Computed values

Formula & Symmetry & Functional & Remark & E$_{form}$ [eV/atom] \\
\hline
PtSn$_{2}$Ta$_{2}$S$_{10}$ & P$\bar{3}$m1 & r²SCAN+D3(BJ) & - & -0.82 \\
LaYNi$_{4}$Ga$_{2}$ & P$\bar{6}$m2 & WC & - & -0.54 \\
Pd$_{5}$Ag$_{4}$ & I4/m & SevenNet-l3i5 (machine-learned potential) & - & 0.00 \\
Hf2TiTe6 & C2/m & TM & doubtful: it includes the strain energy of another functional's geometry & -0.82 \\
TlInF$_{6}$ & R$\bar{3}$ & SCAN & doubtful: it includes the strain energy of another functional's geometry & -2.33 \\
Hf3Sc2In3 & Immm & r2SCAN & - & -0.27 \\
ScTaAu8 & P4/m & LDA & doubtful: it includes the strain energy of another functional's geometry & -0.33 \\
Co2O3 & Ia-3 & OFR2 & - & -1.20 \\
RuPtAl$_{2}$ & Fmm2 & r2SCAN & - & -0.99 \\
K3Ba6SbP2O3 & C2/m & MACE-MPA-0 (machine-learned potential) & - & -1.41 \\
Mg$_{3}$YTe$_{4}$ & Cmmm & PBEsol & - & -0.93 \\
Sr$_{4}$GeSeBr$_{2}$ & P2/m & r²SCAN+D3(BJ) & - & -1.83 \\
KTlI$_{2}$ & R$\bar{3}$m & PBEsol & - & -1.18 \\
AuVF6 & R-3 & r2SCAN & - & -2.31 \\
LaAu2ScO4 & C2/m & SevenNet-l3i5 (machine-learned potential) & - & -2.17 \\
CuCoNiSn$_{2}$ & P3m1 & PBEsol & - & -0.03 \\
LaCo$_{2}$Ga & P6$_{3}$/mmc & r2SCAN & - & -0.27 \\
Ir$_{2}$PtNi & P4/mmm & HSE06 & doubtful: it includes the strain energy of another functional's geometry & 0.14 \\
TaPt & Pm$\bar{3}$m & MACE-MPA-0 (machine-learned potential) & - & -0.32 \\
Mn$_{2}$Pt$_{3}$Pd$_{3}$ & P1 & MS-PBEl & doubtful: it includes the strain energy of another functional's geometry & -0.26 \\
C$_{4}$H$_{5}$BrAtN$_{3}$ & P$\bar{1}$ & rev-vdW-DF2 & - & -0.11 \\
GaAlNSb & P3m1 & r2SCAN & - & 0.01 \\
NaLi$_{2}$Ba$_{3}$SbBi$_{2}$ & Ima2 & vdW-DF & doubtful: it includes the strain energy of another functional's geometry & -0.92 \\
BaYCu2Pb2 & P-3m1 & AM05 & - & -0.35 \\
BaSeCl & Immm & PBEsol & - & -1.99 \\
elpasolite Rb$_{2}$KYF$_{6}$ & Fm$\bar{3}$m & SevenNet-0 (machine-learned potential) & - & -3.29 \\
ordered Hf$_{2.5}$Ti$_{0.5}$Rh$_{2}$ & P4/mmm & PET-OMat-S (machine-learned potential) & - & -0.69 \\
cubic perovskite SrTaO3 & Pm-3m & rMS-RPBEl & - & -2.67 \\
PtSn$_{4}$ & P3$_{1}$21 & BEEF-vdW & - & -0.21 \\
Sb$_{2}$Se$_{5}$ & C2/m & rev-vdW-DF2 & - & -0.08 \\
TaW$_{2}$Cu & Fm$\bar{3}$m & HSE06 & doubtful: it includes the strain energy of another functional's geometry & 0.57 \\
ZrNb$_{3}$CrN$_{5}$ & R3m & r2SCAN & - & -1.23 \\